Simulation summary

When Pt2P (space group Fm-3m) is calculated with LDA, the density of states within about 0.2 eV of the Fermi level is 0.917 states/eV per atom and the mean Fermi velocity is 3.963 10⁵ m/s.
We ran r2SCAN on Al3N2As (space group P3m1) (constrained to the Al3N2P lattice) and found that its density of states within about 0.2 eV of the Fermi level is 0.162 states/eV per atom.
When NbWO4 (space group Cmmm) is calculated with r2SCAN, the density of states within about 0.2 eV of the Fermi level is 0.476 states/eV per atom.
When CuCo4 (space group Cm) (-1% [100] uniaxial strain) is calculated with PBEsol, the density of states within about 0.2 eV of the Fermi level is 0.987 states/eV per atom, the spin polarisation near the Fermi level is -65.96 %, the largest spin moment on one atom is 1.557 μB, the energy relative to the unstrained cell is 0.838 meV/atom and the uniaxial stress, positive in tension is -2.569 GPa.
When a 2D sheet of TiSe2 (titanium diselenide) is calculated with r2SCAN, the density of states within about 0.2 eV of the Fermi level is 0.243 states/eV per atom.
When Co2NiSi6 (space group I4/mmm) (+2% uniaxial strain along [110], other dimensions held) is calculated with PBE, the density of states within about 0.2 eV of the Fermi level is 0.263 states/eV per atom, the energy relative to the unstrained cell is 3.721 meV/atom and the uniaxial stress, positive in tension is 4.326 GPa.
We ran r²SCAN+SOC on MoWTa2C4 (space group Amm2) (biaxial ε∥ = +1.5%, (010) plane) and found that its density of states within about 0.2 eV of the Fermi level is 0.593 states/eV per atom.
When InLi2Sb (space group P4/mmm) is calculated with PBEsol, the density of states within about 0.2 eV of the Fermi level is 0.287 states/eV per atom and the mean Fermi velocity is 10.34 10⁵ m/s.
We ran r2SCAN on C11b niobium disilicide and found that its density of states within about 0.2 eV of the Fermi level is 0.285 states/eV per atom and its mean Fermi velocity is 7.329 10⁵ m/s.
We ran PBEsol on W2NbTa (space group P2/m) (-3% strain along the [100] axis, no transverse cell relaxation) and found that its density of states within about 0.2 eV of the Fermi level is 0.627 states/eV per atom, its energy relative to the unstrained cell is 18.10 meV/atom and its uniaxial stress, positive in tension is -12.35 GPa.
We ran PBEsol on Sn2CuAg5 (space group Pmm2) (biaxial ε∥ = -2%, (100) plane) (remark: doubtful) and found that its density of states within about 0.2 eV of the Fermi level is 0.244 states/eV per atom.
When NiAs-type cobalt(II) sulfide is calculated with PBEsol, the density of states within about 0.2 eV of the Fermi level is 0.783 states/eV per atom and the mean Fermi velocity is 3.144 10⁵ m/s.
When NbW (space group Cmmm) is calculated with PBEsol, the density of states within about 0.2 eV of the Fermi level is 0.607 states/eV per atom, the mean Fermi velocity is 7.689 10⁵ m/s, the shear modulus (Hill average) is 88.28 GPa and the Young's modulus (Hill average) is 237.1 GPa.
When WTi2N3 (space group Immm) is calculated with AM05, the density of states within about 0.2 eV of the Fermi level is 0.434 states/eV per atom.
When RuHfCa2O6 (space group I4/m) is calculated with PBEsol, the density of states within about 0.2 eV of the Fermi level is 0.281 states/eV per atom, the spin polarisation near the Fermi level is -97.34 % and the largest spin moment on one atom is 1.385 μB.
We ran r2SCAN on SnHgSeTe (space group P4/mmm) and found that its density of states within about 0.2 eV of the Fermi level is 0.318 states/eV per atom and its mean Fermi velocity is 7.601 10⁵ m/s.
When a 2D sheet of ReMoSe4 is calculated with rSCAN, the density of states within about 0.2 eV of the Fermi level is 0.410 states/eV per atom.
We ran rev-vdW-DF2 on AlRhLi2 (space group F-43m) (constrained to the Li2RhGa lattice) and found that its density of states within about 0.2 eV of the Fermi level is 0.337 states/eV per atom and its mean Fermi velocity is 7.731 10⁵ m/s.
When Ti3Zr2N5 (space group C2/m) (at a pressure of 4.5 GPa) is calculated with r2SCAN, the density of states within about 0.2 eV of the Fermi level is 0.395 states/eV per atom.
When Te (tellurium) (space group Pm-3m) is calculated with vdW-DF-cx, the density of states within about 0.2 eV of the Fermi level is 0.565 states/eV per atom and the mean Fermi velocity is 15.70 10⁵ m/s.
We ran PBE on Hf3Y2C4P (space group R3m) and found that its density of states within about 0.2 eV of the Fermi level is 0.274 states/eV per atom.
We ran LDA on AgMo (space group Cmmm) and found that its density of states within about 0.2 eV of the Fermi level is 0.669 states/eV per atom.
When TiWSi4 (space group Amm2) is calculated with PBE, the density of states within about 0.2 eV of the Fermi level is 0.564 states/eV per atom.
When MoW2Ge3Si3 (space group Cm) (+1.5% strain along the [001] axis, no transverse cell relaxation) is calculated with PBE, the density of states within about 0.2 eV of the Fermi level is 0.157 states/eV per atom, the energy relative to the unstrained cell is 4.122 meV/atom and the uniaxial stress, positive in tension is 5.763 GPa.
We ran r2SCAN on AuPt (space group P-6m2) (-1% [0001] uniaxial strain) and found that its density of states within about 0.2 eV of the Fermi level is 0.479 states/eV per atom, its mean Fermi velocity is 7.702 10⁵ m/s, its energy relative to the unstrained cell is 0.740 meV/atom and its uniaxial stress, positive in tension is -1.806 GPa.
When V2OTeI2 (space group P4mm) (at 2 GPa) is calculated with MS2, the density of states within about 0.2 eV of the Fermi level is 0.728 states/eV per atom.
We ran PBE+D3(BJ) on rock-salt LaAs (space group Fm-3m) (-3.6% biaxial strain in the (001) plane) (remark: doubtful) and found that its density of states within about 0.2 eV of the Fermi level is 0.135 states/eV per atom.
We ran PBE on OsCoSb4 (space group P2/m) (-1% biaxial strain in the (001) plane) (remark: doubtful) and found that its density of states within about 0.2 eV of the Fermi level is 0.161 states/eV per atom.
We ran PBEsol on SnSi4C3Ge2 (space group P3m1) (at a pressure of 10 GPa) and found that its density of states within about 0.2 eV of the Fermi level is 0.170 states/eV per atom.
We ran PBEsol on PdCo (space group R-3m) (+2.25% strain along the [0001] axis, no transverse cell relaxation) and found that its density of states within about 0.2 eV of the Fermi level is 1.190 states/eV per atom, its mean Fermi velocity is 3.370 10⁵ m/s, its spin polarisation near the Fermi level is -73.92 % and its largest spin moment on one atom is 1.983 μB. As measured, unstrained PdCo (phase not stated) has an ordered moment of 2 μB (for Co, neutron diffraction).
When L11 CuNi is calculated with PBEsol (remark: doubtful), the density of states within about 0.2 eV of the Fermi level is 0.851 states/eV per atom and the energy relative to the P-6m2 structure is -26.83 meV/atom.
When WTaC2 (space group Pmm2) (biaxial ε∥ = +2%, (001) plane) is calculated with revPBE, the density of states within about 0.2 eV of the Fermi level is 0.638 states/eV per atom and the mean Fermi velocity is 3.616 10⁵ m/s.